crystal  case  method  remark  result
bare RuAl(110)  C atom (bonded to 2 H, C and Al) of intact adsorbed AlEt3, coverage 1.00 per nm²  PBEsol ΔSCF on r2SCAN+rVV10 geometries  not checked against measurements  core-level C 1s binding-energy shift (relative to C bonded to 2 H, C and Al in gaseous AlEt3, after adding the adsorbate-free surface's work function) -1.14 eV
HCOOH* → CHOH* + O* on Rh(111) precovered with 6.0 Cl/nm²  slab cell with a surface area of 1.01 nm²  RPBE//rev-vdW-DF2  the reactant is unbound in this method, so this means little  activation energy (Ea) relative to the adsorbed reactant state 1.77 eV